With DFT-PBEsol, we obtain for Al3GaPSb3 (Pm) an E_mix (ref. Ga₄PSb₃ and Al₄PSb₃, both R3m) of 15.20 meV atom⁻¹.